formula	symmetry	system	method	remark	result
alpha-Al2O3	R-3c	Li on Al's site, net spin 0 μB at charge 0 and 1 μB at charge -1	HSE06 hybrid DFT	one vibration describes it poorly; from an extrapolated curve; such barriers missed their lab check, and real ones can be far lower	classical capture barrier from the configuration-coordinate curves (hole capture at charge -1) 0.47 eV
S in place of one Si atom 2.8 Å below the Si/Ti-terminated C54-TiSi2(131) surface	-	axes a < b < c	rev-vdW-DF2	-	height of S above the clean surface's top atoms -2.81 Å; displacement of S from the lattice site 0.03 Å; distance from S to the nearest Ti 2.47 Å; distance from S to the nearest Si 2.57 Å; Bader charge of S -1.09 e; largest displacement of a host atom 0.23 Å
fcc Cu Σ11 (113)[1-10] symmetric tilt grain boundary containing Pt solute	-	most stable site, one solute atom per 0.85 nm²	r2SCAN meta-GGA	-	shortest Pt-Cu distance from the solute 2.58 Å; Bader charge of the Pt solute -0.72 e; Voronoi volume of the Pt solute 12.7 Å³
β-ZrF4(100) with one added ZrF4 unit	-	reaction Zr(OCH3)* + F* + CH3OH(g) → Zr(OCH3)2* + HF(g) at the added Zr atom (originally bonded to 6 F), 1.54 nm² cell	r2SCAN+rVV10	not checked against measurements; a state may be metastable	reaction energy of the ligand's uptake 0.12 eV
a-InZnO (In:Zn = 2:1)	-	O atom (neighbours Zn at 1.97 Å (which has 4 O), In at 2.11 Å (4 O), In at 2.17 Å (6 O); 2.33 Å from the defect) at an O vacancy (charge +2; the missing O was bonded to 3 In and 1 Zn; nearest metals In at 2.1 Å, In at 2.2 Å, Zn at 2.3 Å, In at 2.7 Å and Zn at 3.2 Å), 1 eV broadening, energy scale calibrated to ZnO's measured peak	r2SCAN with a full core hole	such values missed their lab check; a learned potential made the glass; includes a lasting rearrangement of the glass	peak energy of the O K-edge absorption (5th of 5 peaks) 544.4 eV
hexagonal V2AlC	P63/mmc	cadmium-for-carbon substitution (Cd_{C})	RPBE on r2SCAN geometries	not checked against measurements	solution energy (against bulk Cd and diamond) 8.58 eV
amorphous In-Ga-Zn oxide (In:Ga:Zn = 1:3:6)	-	Zn atom (bonded to 4 O; 3.39 Å from the defect) (the lower in coupling of 2 such) at an O vacancy holding one H (charge -1; as H on metal; the missing O was bonded to 1 Ga and 2 Zn; nearest metals Ga at 1.8 Å, Zn at 1.9 Å, Zn at 2.5 Å, Ga at 2.9 Å and Zn at 3.4 Å)	HSE06 on r2SCAN geometries	such values missed their lab check; a learned potential made the glass; it may ionize in a larger cell; metals trap two of the electrons, and in HSE06 such forms are almost never as stable as charge +1	quadrupole coupling C_Q of ⁶⁷Zn 13.6 MHz
the aqueous cleavage of the Si-O bond of Si(CH2Cl)(CH3)2-OSiH3 (a cluster model of a silylated oxide or low-k film) by F⁻	-	3 further explicit waters, etchant at 1 mol/L, associative path	ωB97M-V/C-PCM//B3LYP-D4	this method missed its lab check	Gibbs energy of the reactant complex relative to the separated reactants (25 °C) 43.7 kJ/mol; Gibbs energy of the first transition state relative to the separated reactants (Si-F forms, 25 °C) 79.0 kJ/mol; Gibbs energy of the intermediate relative to the separated reactants (adduct, 25 °C) 63.6 kJ/mol; Gibbs energy of the second transition state relative to the separated reactants (Si-O breaks, 25 °C) 77.5 kJ/mol; Gibbs energy of the product complex relative to the separated reactants (25 °C) 66.9 kJ/mol
zincblende ZnS	-	beryllium interstitial (Be_{i}), in the lowest form on its migration path	r2SCAN meta-GGA	not checked against measurements	relaxation volume (charge +2, Fermi level at the valence band top) 17.9 Å³; relaxation volume (charge +2, Fermi level at the conduction band bottom) 36.6 Å³
orthorhombic NiSi	Pnma	MnP-type structure, axes b < a < c, in uniaxial strain normal to (001), lateral lattice held	r2SCAN meta-GGA	the structure may change to another form before the highest stress; past the first instability in r2SCAN	strain energy (at 20.2% tensile strain) 234.5 meV/atom; strain energy (at 21% tensile strain) 246.8 meV/atom; strain energy (at 21.8% tensile strain) 259.1 meV/atom; strain energy (at 22.5% tensile strain) 271.6 meV/atom; strain energy (at 24% tensile strain) 297.3 meV/atom; strain energy (at 27% tensile strain) 353.7 meV/atom
a-GaZnO (Ga:Zn = 1:5)	-	Zn atom (bonded to 5 O at 1.97 to 2.33 Å), defect-free, quenched sample 6	LAK on r2SCAN geometries	such values missed their lab check; a learned potential made the glass	quadrupole coupling C_Q of ⁶⁷Zn 25.4 MHz
periclase (MgO)	-	boron-for-magnesium substitution (B_{Mg}), net spin 1 μB at charge 0 and 0 μB at charge -1	r2SCAN meta-GGA	one vibration describes it poorly; such values missed their lab check	Huang Rhys factor (charge 0, from the geometry of charge -1) 35; effective phonon energy (charge 0, along the 0/-1 configuration coordinate) 73 meV; effective phonon energy (charge -1, along the 0/-1 configuration coordinate) 48 meV; emission width at 0 K (hole capture at charge -1) 0.56 eV
reaction Ir(EtCp)(chd)* → Ir(EtCp)* + chd* on Ir(211)	-	chd: 1,3-cyclohexadiene	harmonic transition-state theory on r2SCAN+rVV10//rev-vdW-DF2	the same calculation in rev-vdW-DF2 missed its lab check on barriers; an adsorbate's ring lies on the surface, and has nearly left its metal; no saddle was found on the path	log10 of the forward rate constant in s⁻¹ (200 °C) 5.7; log10 of the forward rate constant in s⁻¹ (300 °C) 7.2; log10 of the forward rate constant in s⁻¹ (400 °C) 8.3; log10 of the backward rate constant in s⁻¹ (300 °C, per site at unit coverages) -7.2
β-Si3N4(0001) with NH2 and NH coverages of 6.0 and 6.0 nm⁻²	-	band of the antisymmetric Si-N stretch of NH bonded to two Si (one mode per cell) at the reacting site after the step N-H* + SiH3(NiPr2) → N-SiH3* + HNiPr2, 1.5 nm² cell	DFT (PBEsol)	such values missed their lab check in r2SCAN+rVV10; the product may have lower forms	harmonic wavenumber 930 cm-1
Br/Si(100)-(2×1) (1 ML, one Br per dimer atom)	-	Cl atom (in CH3AlCl; bonded to Al) of reacted AlMe2Cl (split into CH3AlBrCl (with Br from the slab, with no bond to the surface) and CH3 (on Si)), coverage 0.85 per nm²	r2SCAN ΔSCF on r2SCAN+rVV10 geometries	its lab check passed, but had no case like this; other products may be lower	core-level Cl 2p3/2 binding energy (from the vacuum level of the adsorbate-free surface, calibrated to one measured line) 204.01 eV
Ta3N5 glass	-	reaction Ta-N + NH3 → Ta-NH2 + H-N of one molecule with one Ta-N bond, at one 2.06 Å bond picked as typical, with the attacked Ta bonded to 5 N, and the leaving N to 4 Ta at angles of 100°, 112° and 134° to the bond	r2SCAN on r2SCAN+rVV10 geometries	barely checked against measurements; a learned potential made the glass; other bonds change too; probably about 0.2 eV too low, to judge by coupled cluster on molecules; the search is unsure in glasses with a metal; includes the molecule's move from another atom, where it may react more easily; the attacked bond doesn't fully break	activation barrier (from the molecule's lowest state beside the bond) 1.58 eV
a-InGaZnO (In:Ga:Zn = 3:2:1)	-	O atom (bonded to 1 In and 2 Ga; 2.78 Å from the defect) at an O vacancy holding two H (charge 0; as two H on metals; the missing O was bonded to 2 In and 2 Ga; nearest metals Ga at 1.6 Å, Ga at 1.9 Å, In at 2.9 Å, In at 3.4 Å and In at 3.5 Å)	HSE06 on r2SCAN geometries	such values missed their lab check; a learned potential made the glass; includes a lasting rearrangement of the glass	quadrupole coupling C_Q of ¹⁷O 4.74 MHz
Ni at the Ir(111)/β-Si3N4(0001) coincidence interface	-	substituting on the most open Ir site, one solute atom per 1.60 nm², matched at 25:3 surface cells, rotated by 30°, Si3N4 strained by 3.2% and 3.2%	r2SCAN meta-GGA	not checked against measurements; an idealized interface, with no sites tried inside the Si3N4	segregation energy from a substitutional site in bulk Ir (negative if bound) -0.46 eV
Si0.5Ge0.5(100) with Si–OH and Ge–H on every dimer, alternating sides along the dimer row	-	surface Si atom (bonded to O, Si and Ge, and to O of the adsorbate; 1.4 Å below the adsorbate-free surface's top heavy atom) beside reacted hexafluoroacetylacetone (enol) (inserted into a surface Ge-Si bond), coverage 0.82 per nm²	r2SCAN+rVV10	one random arrangement of the alloy; other products may be lower	bond length Si-O 1.65 Å; bond length Si-Si 2.36 Å; bond length Si-Ge 2.38 Å; bond length Si-O (to the adsorbate) 1.67 Å
antipolar Pbca-ZrO2 with 3.12% of the host cations replaced by magnesium and 6.25% by niobium	-	stress-free, one quasi-random Zr29Nb2MgO64 cell	HSE06 on r2SCAN+rVV10 geometries	not checked against measurements	highest filled level relative to the polar Pca21 phase's (aligned at the anions) -0.08 eV; lowest empty level relative to the polar Pca21 phase's (aligned at the anions) -0.05 eV
amorphous In-Ga-Zn oxide (In:Ga:Zn = 3:1:1)	-	In atom (with a share of the trapped electrons; neighbours O at 2.17, 2.28, 2.36, 2.36 and 2.37 Å; nearest metal In at 2.85 Å; 2.47 Å from the defect) at interstitial H (charge -1; as a hydroxyl; nearest metals Zn at 2.3 Å, In at 2.5 Å, Zn at 2.5 Å, In at 2.7 Å and In at 3.0 Å)	r2SCAN meta-GGA	such values missed their lab check, which had only other elements; a learned potential made the glass; metals trap two of the electrons, and in HSE06 such forms are almost never as stable as charge +1	quadrupole coupling C_Q of ¹¹⁵In -186 MHz; field-gradient asymmetry η 0.61
single Cr adatom on the Nb(110) surface	-	-	DFT (PBEsol)	the same calculation in r2SCAN+rVV10 missed its lab check on barriers	hopping diffusion barrier in the easiest direction 0.268 eV
amorphous HfO2 with 6.7 OH per nm²	-	reaction O-H* + Ta(NtBu)(NEt2)3 → O-Ta(NtBu)(NEt2)2* + HNEt2 (first ligand exchange), 1.19 nm² cell	RPBE//r2SCAN+rVV10	r2SCAN+rVV10 missed its lab check on barriers; a barrierless path may exist; crowded by its periodic images; one patch of a glass that a learned potential made	activation barrier (from the adsorbed state) 0.08 eV; transition-state energy (relative to the separated reactants) 1.34 eV
gas-phase dissociation TiH(iPr)3⁻ → TiH(iPr)2 + iPr⁻	-	-	ωB97M-V//ωB97X-D3(BJ)	not checked against measurements	dissociation energy at 0 K 3.54 eV